DFT results

Within r2SCAN+U+rVV10, NaMnBr3 (Ama2) is found to have an E_f of -1.40 eV/atom.
Within DFT-r2SCAN, TiV2Ni (P4mm) is found to have an E_f of -0.12 eV/atom.